[r²SCAN+U] Pu7AsBr12 (R-3, #148): nearest neighbours (Pu–As) = 2.96 Å, nearest neighbours (Pu–Br) = 3.00 Å
[r²SCAN+SOC] Rb2Ti4H3F21 (P-1, #2): valence spin splitting = 0.00 meV, valence spin splitting coefficient α = 0.00 eV Å, conduction spin splitting = 0.00 meV, conduction spin splitting coefficient α = 0.00 eV Å